Cd3Ca on amorphous Al2O3 by r2SCAN with HSE06 band edges (remark: a learned potential made the glass; doubtful) → φ_Bp 4.841 eV
Pt₃Tl/a-Al₂O₃ gate stack by r2SCAN with HSE06 band edges (remark: a learned potential made the glass; doubtful) → φ_Bp 3.647 eV
CrW on amorphous ZrO2 by r2SCAN with HSE06 band edges (remark: a learned potential made the glass; doubtful) → φ_Bp 3.795 eV
crystalline Nb₃Re/a-HfO₂ gate stack, with 4.5 O/nm² at the interface by r2SCAN with HSE06 band edges (remark: a learned potential made the glass; doubtful) → φ_Bp 3.938 eV
crystalline Hf₃NbN₄/a-ZrO₂ gate stack, with 2 O/nm² at the interface by r2SCAN with HSE06 band edges (remark: a learned potential made the glass; doubtful) → φ_Bp 4.134 eV
crystalline Mo3TiC4 on amorphous Al2O3 by r2SCAN with HSE06 band edges (remark: a learned potential made the glass; doubtful) → φ_Bp 3.895 eV
Y₃Cd/a-ZrO₂ gate stack by r2SCAN with HSE06 band edges (remark: a learned potential made the glass; doubtful) → φ_Bp 4.288 eV
monolayer BiOCl on Pt(110) by r2SCAN+rVV10 with HSE06 band edges (remark: this method failed a lab check: a barrier's change between two contacts, against spectra) → φ_Bp 3.374 eV